Calculated properties

wurtzite GaN [P6₃mc], Cu_Ga center, charge +1, spin 3/2, about C3v symmetry, nucleus: Ga with 4 N at 1.94 to 1.95 Å, 5.51 Å from the atom with the most spin, mean of 3 alike
functional: r2SCAN on HSE06 geometries
remark: the isotropic part lacks core polarization; in a test radical the isotropic part was over 25% off the all-electron value
isotropic ⁶⁹Ga hyperfine coupling a: -4.46 MHz
axial ⁶⁹Ga hyperfine coupling b (A∥ = a + 2b): 0.16 MHz